| Crystal | Case | Method | Remark | d(W–B) to the closest B atom [angstrom] | k_stretch(W–B) for the nearest B [eV/Å²] | Distance from W to each of its 2nd to 3rd closest B neighbors [angstrom] | W–B stretching force constant for the 2nd to 3rd nearest B atoms [eV/Å²] | Interatomic distance r(W–B) to the 4th closest B atom [angstrom] | k_stretch(W–B) for the 4th nearest B [eV/Å²] |
|---|---|---|---|---|---|---|---|---|---|
| zincblende BN | W interstitial, neutral charge state | DFT-PBEsol | from a small supercell, whose images affect the defect strongly | 1.90 | 29.7 | 1.94 | 23.4 | 1.97 | 20.5 |